Computed values

| Compound | System | Method | Remark | E_th (thermochemical, 0 K) [eV] |
|---|---|---|---|---|
| gas-phase dissociative ionization e⁻ + cyclohexanone → C6H9O⁺ (SMILES O=C1[CH]CCCC1) (rearranged) + H + 2 e⁻ | - | r²SCAN-D4//ωB97X-D3(BJ) | - | 10.99 |
| gas-phase ion-pair formation e⁻ + Ru(Me-amd)2(CO)2 → Ru(Me-amd)(CO)2⁺ + Me-amd⁻ + e⁻ | Me-amd: N,N'-dimethylacetamidinato | r²SCAN-D4//ωB97X-D3(BJ) | not checked against measurements; a ground state's spin is unsure | 8.49 |
| the gas-phase dissociative ionization e⁻ + SiMe2(NHMe) → SiMe(NHMe)⁺ + CH3 + 2 e⁻ | - | ωB97M-V//ωB97X-D3(BJ) | not checked against measurements | 9.68 |
| gas-phase dissociative ionization e⁻ + ZnEt2(OMe2) → ZnEt2 + Me2O⁺ + 2 e⁻ | - | B2GP-PLYP-D3(BJ)//ωB97X-D3(BJ) | not checked against measurements | 10.11 |